- K2NiF4-type rubidium tetrafluorozincate: GGA-PBEsol lowest q = 0 optical phonon frequency ν_opt (minus sign if imaginary) 75.09 cm^-1, ⟨ε∞⟩ 2.337, orientationally averaged refractive index in the long-wavelength limit 1.529, Δn (ne − no) -0.012
- Pb3Bi2S6 [#166]: rVV10 elastic constant C13 30.40 GPa, elastic constant C33 56.35 GPa, elastic constant C44 29.98 GPa, ν (Hill average) 0.263
- ScRhNiCd [F-43m]: GGA-PBEsol lowest q = 0 optical phonon frequency ν_opt (minus sign if imaginary) 143.9 cm^-1
- Mg2Cd4S5Se [Pmm2]: optB88-vdW+U computed bandgap 0.45 eV